First-principles data

## trigonal Tl<sub>3</sub>Mn<sub>2</sub>PdCl<sub>9</sub> [#164]
r2SCAN+U+rVV10 results
d<sub>NN</sub>(Mn–Cl): 2.47 angstrom
d<sub>NN</sub>(Pd–Cl): 2.50 angstrom
d<sub>NN</sub>(Tl–Cl): 3.47 angstrom

## orthorhombic AgBi<sub>2</sub>RuO<sub>8</sub> [#65]
r2SCAN results
d<sub>NN</sub>(Ru–O): 1.94 angstrom
d<sub>NN</sub>(Ag–O): 2.04 angstrom
d<sub>NN</sub>(Bi–O): 2.14 angstrom